Computed values

r²SCAN gives scandium nickel silicide (Sc5Ni9Si7) (space group P-6) an electrons per atom (filled shells, Sc 3d) of 2.0, a band centre from the Fermi level (filled shells, Sc 3d) of -2.38 eV, an electrons per atom (filled shells, Ni 3d) of 8.9, a band centre from the Fermi level (filled shells, Ni 3d) of -2.39 eV, an electrons per atom (filled shells, Si 3p) of 3.2 and a band centre from the Fermi level (filled shells, Si 3p) of -3.56 eV.
r2SCAN+rVV10 gives TlSnIF2 (space group P21/m) an electrons per atom (filled shells, Sn 5p) of 1.0, a band centre from the valence band top (filled shells, Sn 5p) of -3.85 eV, an electrons per atom (filled shells, I 5p) of 5.3, a band centre from the valence band top (filled shells, I 5p) of -1.43 eV, an electrons per atom (filled shells, F 2p) of 5.6 and a band centre from the valence band top (filled shells, F 2p) of -4.90 eV.
r²SCAN gives Ni2Ba2Ge2N (space group C2/m) an electrons per atom (filled shells, Ge 4p) of 3.2, a band centre from the Fermi level (filled shells, Ge 4p) of -2.55 eV, an electrons per atom (filled shells, N 2p) of 4.4 and a band centre from the Fermi level (filled shells, N 2p) of -4.16 eV.
r2SCAN+rVV10 predicts that C11H8ClN5O7 (space group P-1) has an electrons per atom (filled shells, C 2p) of 2.5, a band centre from the valence band top (filled shells, C 2p) of -5.46 eV, an electrons per atom (filled shells, H 1s) of 0.6, a band centre from the valence band top (filled shells, H 1s) of -6.78 eV, an electrons per atom (filled shells, O 2p) of 4.4 and a band centre from the valence band top (filled shells, O 2p) of -3.90 eV.
r²SCAN gives thallium barium yttrium oxide (TlBa2YO5) (space group Cmc21) an electrons per atom (filled shells, Tl 6s) of 0.9, a band centre from the valence band top (filled shells, Tl 6s) of -5.22 eV, an electrons per atom (filled shells, Tl 6p) of 0.8, a band centre from the valence band top (filled shells, Tl 6p) of -2.56 eV, an electrons per atom (filled shells, Ba 5p) of 5.9 and a band centre from the valence band top (filled shells, Ba 5p) of -10.51 eV.
r²SCAN gives YTeF (space group P4/nmm) an electrons per atom (filled shells, F 2p) of 5.6 and a band centre from the valence band top (filled shells, F 2p) of -7.16 eV.
r²SCAN predicts that CrMnCoGe (space group F-43m) has an electrons per atom (filled shells, Cr 3d) of 5.2, a band centre from the Fermi level (filled shells, Cr 3d) of -2.65 eV, an electrons per atom (filled shells, Mn 3d) of 5.7, a band centre from the Fermi level (filled shells, Mn 3d) of -2.95 eV, an electrons per atom (filled shells, Co 3d) of 7.9 and a band centre from the Fermi level (filled shells, Co 3d) of -2.36 eV.
r²SCAN predicts that hafnium titanium antimonide (Hf3Ti2Sb3) (space group P63/mcm) has an electrons per atom (filled shells, Hf 5d) of 3.3, a band centre from the Fermi level (filled shells, Hf 5d) of -2.40 eV, an electrons per atom (filled shells, Ti 3d) of 3.1, a band centre from the Fermi level (filled shells, Ti 3d) of -1.71 eV, an electrons per atom (filled shells, Sb 5s) of 1.4 and a band centre from the Fermi level (filled shells, Sb 5s) of -10.91 eV.